Computed values

amorphous indium gallium zinc oxide with an atomic ratio of In:Ga:Zn = 3:2:1, O atom (bonded to 1 In, 1 Ga and 1 Zn at 1.83 to 2.11 Å), defect-free, quenched sample 8 / LAK on r2SCAN geometries (remark: such values missed their lab check; a learned potential made the glass; the sign means little, as η is near 1) / nuclear quadrupole coupling constant C_Q of ¹⁷O: 4.13 MHz
amorphous In-Ga-Zn oxide (In:Ga:Zn = 1:4:1), O atom (bonded to 2 In and 1 Ga; 3.60 Å from the defect) at interstitial H (charge -1; as a hydroxyl; nearest metals Ga at 2.4 Å, Ga at 2.5 Å, In at 2.5 Å, Ga at 3.3 Å and Ga at 3.5 Å) / HSE06 on r2SCAN geometries (remark: such values missed their lab check; a learned potential made the glass; the structure isn't a minimum in HSE06; metals trap two of the electrons, and in HSE06 such forms are almost never as stable as charge +1; includes a lasting rearrangement of the glass) / nuclear quadrupole coupling constant C_Q of ¹⁷O: 5.52 MHz
amorphous In-Ga oxide (In:Ga = 1:1), O atom (bonded to 1 In and 2 Ga at 1.82 to 2.08 Å), defect-free, quenched sample 8 / r2SCAN with semicore states (remark: such values missed their lab check; a learned potential made the glass) / nuclear quadrupole coupling constant C_Q of ¹⁷O: 5.01 MHz
amorphous ternary oxide containing indium and zinc in a mole ratio of 5 to 1, O atom (bonded to 4 In at 2.14 to 2.26 Å), defect-free, quenched sample 5 / LAK on r2SCAN geometries (remark: such values missed their lab check; a learned potential made the glass; the sign means little, as η is near 1) / nuclear quadrupole coupling constant C_Q of ¹⁷O: 1.80 MHz
amorphous In-Ga-Zn oxide (In:Ga:Zn = 3:1:1), O atom (bonded to 2 In, 1 Ga and 1 Zn; 3.40 Å from the defect) at an O vacancy (charge 0; the missing O was bonded to 2 In and 2 Zn; nearest metals Zn at 1.4 Å, Zn at 1.5 Å, In at 2.4 Å, In at 2.6 Å and Zn at 3.6 Å) / DFT (r2SCAN) (remark: such values missed their lab check; a learned potential made the glass) / nuclear quadrupole coupling constant C_Q of ¹⁷O: 3.08 MHz / η (EFG): 0.72
amorphous ternary oxide containing indium and gallium in a mole ratio of 1 to 5, O atom (bonded to 3 Ga; 3.98 Å from the defect) at interstitial H (charge -1; as a hydroxyl; nearest metals Ga at 2.2 Å, Ga at 2.3 Å, In at 2.7 Å, Ga at 3.3 Å and Ga at 3.6 Å) / LAK on r2SCAN geometries (remark: such values missed their lab check; a learned potential made the glass; the structure isn't a minimum in HSE06; it may ionize in a larger cell; metals trap two of the electrons, and in HSE06 such forms are almost never as stable as charge +1) / nuclear quadrupole coupling constant C_Q of ¹⁷O: 4.83 MHz
amorphous ternary oxide containing gallium and zinc in a mole ratio of 2 to 1, O atom (bonded to 2 Ga and 1 Zn; 3.73 Å from the defect) at an O vacancy (charge +2; the missing O was bonded to 3 Ga; nearest metals Ga at 2.5 Å, Ga at 3.3 Å, Zn at 3.3 Å, Zn at 3.4 Å and Ga at 3.5 Å) / LAK on r2SCAN geometries (remark: such values missed their lab check; a learned potential made the glass; includes a lasting rearrangement of the glass) / nuclear quadrupole coupling constant C_Q of ¹⁷O: 5.64 MHz
amorphous ternary oxide containing indium and gallium in a mole ratio of 3 to 1, O atom (bonded to 4 In; to 3 In without the defect; 3.54 Å from the defect) at an O vacancy with one H 3.6 Å away (charge -1; as H on metal; the missing O was bonded to 3 In and 1 Ga; the metals nearest to the vacant site are Ga at 1.3 Å, In at 1.7 Å, In at 2.6 Å, In at 2.6 Å and In at 3.7 Å) / DFT (r2SCAN) (remark: such values missed their lab check; a learned potential made the glass; metals trap two of the electrons, and in HSE06 such forms are almost never as stable as charge +1) / nuclear quadrupole coupling constant C_Q of ¹⁷O: -2.54 MHz / η (EFG): 0.55
amorphous ternary oxide containing indium and gallium in a mole ratio of 2 to 1, O atom (bonded to 2 In and 1 Ga; 3.06 Å from the defect) at interstitial H (charge -1; as H on metal; nearest metals Ga at 1.6 Å, In at 2.3 Å, In at 2.9 Å, In at 3.5 Å and In at 3.6 Å) / LAK on r2SCAN geometries (remark: such values missed their lab check; a learned potential made the glass; usually not the lowest form at this charge; includes a lasting rearrangement of the glass) / nuclear quadrupole coupling constant C_Q of ¹⁷O: 5.01 MHz
amorphous In-Ga-Zn oxide (In:Ga:Zn = 2:1:2), O atom (neighbours Ga at 1.84 Å (which has 4 O), Zn at 2.00 Å (4 O), Zn at 2.07 Å (3 O), Zn at 2.28 Å (4 O); 2.63 Å from the defect) at interstitial H (charge -1; as H on metal; nearest metals Zn at 1.7 Å, Zn at 1.7 Å, In at 3.2 Å, In at 3.2 Å and Zn at 3.5 Å) / DFT (r2SCAN) (remark: such values missed their lab check; a learned potential made the glass; usually not the lowest form at this charge) / nuclear quadrupole coupling constant C_Q of ¹⁷O: 4.11 MHz / η (EFG): 0.79
amorphous ternary oxide containing indium and zinc in a mole ratio of 1 to 3, O atom (neighbours Zn at 2.01 Å (which has 4 O), Zn at 2.04 Å (3 O), Zn at 2.05 Å (4 O), Zn at 2.10 Å (4 O), Zn at 2.44 Å (5 O); 3.21 Å from the defect) at an O vacancy with one H 2.2 Å away (charge -1; as H on metal; the missing O was bonded to 1 In and 3 Zn; the metals nearest to the vacant site are Zn at 1.6 Å, In at 1.9 Å, Zn at 2.1 Å, Zn at 2.2 Å and Zn at 3.2 Å) / DFT (r2SCAN) (remark: such values missed their lab check; a learned potential made the glass; the structure isn't a minimum in HSE06; it may ionize in a larger cell; metals trap two of the electrons, and in HSE06 such forms are almost never as stable as charge +1) / nuclear quadrupole coupling constant C_Q of ¹⁷O: -3.99 MHz / η (EFG): 0.77
amorphous ternary oxide containing indium and zinc in a mole ratio of 2 to 1, O atom (bonded to 3 In and 1 Zn; 2.22 Å from the defect) at interstitial H (charge -1; as a hydroxyl; nearest metals Zn at 2.2 Å, In at 2.3 Å, In at 2.4 Å, In at 2.6 Å and Zn at 2.7 Å) / DFT (r2SCAN) (remark: such values missed their lab check; a learned potential made the glass; it may ionize in a larger cell; metals trap two of the electrons, and in HSE06 such forms are almost never as stable as charge +1; includes a lasting rearrangement of the glass) / nuclear quadrupole coupling constant C_Q of ¹⁷O: 4.07 MHz / η (EFG): 0.58
amorphous indium gallium zinc oxide with an atomic ratio of In:Ga:Zn = 1:1:4, O atom (bonded to 2 In and 2 Zn; 2.72 Å from the defect) at an O vacancy (charge +2; the missing O was bonded to 1 In and 2 Zn; nearest metals Zn at 1.9 Å, Zn at 2.2 Å, Zn at 2.6 Å, In at 3.0 Å and In at 3.4 Å) / LAK on r2SCAN geometries (remark: such values missed their lab check; a learned potential made the glass) / nuclear quadrupole coupling constant C_Q of ¹⁷O: 2.73 MHz
amorphous In-Zn oxide (In:Zn = 1:2), O atom (bonded to 1 In and 3 Zn; 3.84 Å from the defect) at interstitial H (charge -1; as a hydroxyl; nearest metals Zn at 2.4 Å, In at 2.5 Å, Zn at 2.6 Å, In at 2.7 Å and Zn at 2.7 Å) / HSE06 on r2SCAN geometries (remark: such values missed their lab check; a learned potential made the glass; it may ionize in a larger cell; metals trap two of the electrons, and in HSE06 such forms are almost never as stable as charge +1) / nuclear quadrupole coupling constant C_Q of ¹⁷O: -1.53 MHz
amorphous indium gallium zinc oxide with an atomic ratio of In:Ga:Zn = 2:3:1, O atom (bonded to 1 In, 2 Ga and 1 Zn at 1.89 to 2.19 Å), defect-free, quenched sample 5 / LAK on r2SCAN geometries (remark: such values missed their lab check; a learned potential made the glass) / nuclear quadrupole coupling constant C_Q of ¹⁷O: 4.24 MHz
amorphous ternary oxide containing indium and gallium in a mole ratio of 1 to 2, O atom (bonded to 1 In and 2 Ga at 1.87 to 2.05 Å), defect-free, quenched sample 5 / r2SCAN with semicore states (remark: such values missed their lab check; a learned potential made the glass) / nuclear quadrupole coupling constant C_Q of ¹⁷O: 4.04 MHz
amorphous ternary oxide containing gallium and zinc in a mole ratio of 1 to 2, O atom (bonded to 2 Ga and 1 Zn at 1.88 to 1.95 Å), defect-free, quenched sample 5 / LAK on r2SCAN geometries (remark: such values missed their lab check; a learned potential made the glass) / nuclear quadrupole coupling constant C_Q of ¹⁷O: 4.59 MHz
amorphous ternary oxide containing gallium and zinc in a mole ratio of 1 to 5, O atom (bonded to 1 Ga and 3 Zn; 3.58 Å from the defect) at interstitial H (charge -1; as a hydroxyl; nearest metals Zn at 2.3 Å, Zn at 2.4 Å, Zn at 2.5 Å, Ga at 2.5 Å and Zn at 2.7 Å) / HSE06 on r2SCAN geometries (remark: such values missed their lab check; a learned potential made the glass; metals trap two of the electrons, and in HSE06 such forms are almost never as stable as charge +1; includes a lasting rearrangement of the glass) / nuclear quadrupole coupling constant C_Q of ¹⁷O: 3.68 MHz
a-InGaZnO4 obtained at a quenching rate of 3 K ps⁻¹, O atom (of a hydroxyl; neighbours Ga at 1.94 Å (which has 5 O), In at 2.29 Å (6 O), In at 2.62 Å (6 O); H at 0.972 Å; 0.97 Å from the defect) at interstitial H (charge +1; as a hydroxyl; nearest metals Ga at 2.5 Å, In at 2.7 Å, Ga at 2.9 Å, In at 3.1 Å and Zn at 3.1 Å) / DFT (r2SCAN) (remark: such values missed their lab check; a learned potential made the glass; the sign means little, as η is near 1) / nuclear quadrupole coupling constant C_Q of ¹⁷O: 6.67 MHz / η (EFG): 0.98
amorphous ternary oxide containing gallium and zinc in a mole ratio of 1 to 1, O atom (bonded to 1 Ga and 2 Zn; 2.97 Å from the defect) at interstitial H (charge +1; as a hydroxyl; nearest metals Zn at 2.4 Å, Zn at 2.5 Å, Zn at 2.5 Å, Ga at 3.0 Å and Zn at 3.0 Å) / DFT (r2SCAN) (remark: such values missed their lab check; a learned potential made the glass) / nuclear quadrupole coupling constant C_Q of ¹⁷O: 4.70 MHz / η (EFG): 0.43
amorphous ternary oxide containing indium and zinc in a mole ratio of 1 to 1, O atom (bonded to 3 In and 1 Zn; 2.89 Å from the defect) at an O vacancy (charge +2; the missing O was bonded to 2 In and 2 Zn; nearest metals In at 2.1 Å, In at 2.2 Å, Zn at 2.4 Å, Zn at 2.7 Å and Zn at 3.3 Å) / DFT (r2SCAN) (remark: such values missed their lab check; a learned potential made the glass) / nuclear quadrupole coupling constant C_Q of ¹⁷O: -2.33 MHz / η (EFG): 0.40
amorphous ternary oxide containing gallium and zinc in a mole ratio of 5 to 1, O atom (bonded to 2 Ga and 1 Zn at 1.84 to 2.11 Å), defect-free, quenched sample 4 / LAK on r2SCAN geometries (remark: such values missed their lab check; a learned potential made the glass) / nuclear quadrupole coupling constant C_Q of ¹⁷O: 3.55 MHz
amorphous indium gallium zinc oxide with an atomic ratio of In:Ga:Zn = 10:1:1, O atom (bonded to 1 In and 2 Ga; 2.77 Å from the defect) at an O vacancy holding two H (charge 0; as two H on metals; the missing O was bonded to 2 Ga and 1 Zn; nearest metals Ga at 1.6 Å, Ga at 2.1 Å, Zn at 2.1 Å, Ga at 3.2 Å and In at 3.5 Å) / DFT (r2SCAN) (remark: such values missed their lab check; a learned potential made the glass; includes a lasting rearrangement of the glass) / nuclear quadrupole coupling constant C_Q of ¹⁷O: 6.36 MHz / η (EFG): 0.03
amorphous In-Ga-Zn oxide (In:Ga:Zn = 5:1:3), O atom (bonded to 1 In, 1 Ga and 2 Zn; 3.71 Å from the defect) at interstitial H (charge -1; as H on metal; nearest metals Zn at 1.7 Å, Zn at 1.9 Å, In at 2.3 Å, Ga at 2.4 Å and Zn at 3.1 Å) / LAK on r2SCAN geometries (remark: such values missed their lab check; a learned potential made the glass; usually not the lowest form at this charge) / nuclear quadrupole coupling constant C_Q of ¹⁷O: 1.98 MHz
amorphous indium gallium zinc oxide with an atomic ratio of In:Ga:Zn = 1:3:2, O atom (bonded to 2 Ga and 1 Zn; 2.87 Å from the defect) at an O vacancy (charge 0; the missing O was bonded to 2 Ga and 1 Zn; nearest metals Ga at 1.7 Å, Ga at 1.7 Å, Zn at 2.8 Å, Ga at 3.2 Å and Ga at 3.3 Å) / HSE06 on r2SCAN geometries (remark: such values missed their lab check; a learned potential made the glass) / nuclear quadrupole coupling constant C_Q of ¹⁷O: 5.42 MHz
amorphous indium gallium zinc oxide with an atomic ratio of In:Ga:Zn = 1:1:2, O atom (bonded to 1 In, 2 Ga and 1 Zn; 3.22 Å from the defect) at interstitial H (charge +1; as a hydroxyl; nearest metals Zn at 2.4 Å, In at 2.6 Å, In at 2.7 Å, Zn at 2.9 Å and Zn at 3.0 Å) / HSE06 on r2SCAN geometries (remark: such values missed their lab check; a learned potential made the glass) / nuclear quadrupole coupling constant C_Q of ¹⁷O: 3.21 MHz
amorphous indium gallium zinc oxide with an atomic ratio of In:Ga:Zn = 2:1:3, O atom (bonded to 2 In and 2 Zn at 1.90 to 2.30 Å), defect-free, quenched sample 3 / r2SCAN with semicore states (remark: such values missed their lab check; a learned potential made the glass) / nuclear quadrupole coupling constant C_Q of ¹⁷O: -2.24 MHz
amorphous indium gallium zinc oxide with an atomic ratio of In:Ga:Zn = 1:2:1, O atom (bonded to 1 In and 2 Ga; 2.71 Å from the defect) at interstitial H (charge +1; as a hydroxyl; nearest metals Ga at 2.3 Å, Ga at 2.6 Å, In at 2.7 Å, Ga at 2.8 Å and In at 3.0 Å) / LAK on r2SCAN geometries (remark: such values missed their lab check; a learned potential made the glass) / nuclear quadrupole coupling constant C_Q of ¹⁷O: 4.68 MHz
amorphous indium gallium zinc oxide with an atomic ratio of In:Ga:Zn = 2:1:1, O atom (bonded to 2 In and 1 Zn; to 3 In and 1 Zn without the defect; 2.56 Å from the defect) at interstitial H (charge +1; as a hydroxyl; nearest metals Zn at 2.6 Å, In at 2.7 Å, In at 3.0 Å, In at 3.0 Å and In at 3.0 Å) / DFT (r2SCAN) (remark: such values missed their lab check; a learned potential made the glass; includes a lasting rearrangement of the glass) / nuclear quadrupole coupling constant C_Q of ¹⁷O: -3.65 MHz / η (EFG): 0.62
amorphous indium gallium zinc oxide with an atomic ratio of In:Ga:Zn = 5:1:6, O atom (bonded to 1 In and 3 Zn; 3.35 Å from the defect) at an O vacancy with one H 2.1 Å away (charge -1; as H on metal; the missing O was bonded to 2 In and 2 Zn; the metals nearest to the vacant site are In at 1.4 Å, Zn at 2.2 Å, Zn at 2.6 Å, Zn at 2.7 Å and In at 2.7 Å) / DFT (r2SCAN) (remark: such values missed their lab check; a learned potential made the glass; the structure isn't a minimum in HSE06; it may ionize in a larger cell; metals trap two of the electrons, and in HSE06 such forms are almost never as stable as charge +1) / nuclear quadrupole coupling constant C_Q of ¹⁷O: 1.45 MHz / η (EFG): 0.79
amorphous indium gallium zinc oxide with an atomic ratio of In:Ga:Zn = 1:3:6, O atom (bonded to 2 Ga and 1 Zn; 1.67 Å from the defect) at an O vacancy holding one H (charge -1; as H on metal; the missing O was bonded to 2 Ga and 1 Zn; nearest metals Ga at 1.7 Å, Zn at 1.9 Å, Ga at 2.5 Å, Zn at 3.2 Å and Ga at 3.3 Å) / HSE06 on r2SCAN geometries (remark: such values missed their lab check; a learned potential made the glass; it may ionize in a larger cell; metals trap two of the electrons, and in HSE06 such forms are almost never as stable as charge +1) / nuclear quadrupole coupling constant C_Q of ¹⁷O: 3.44 MHz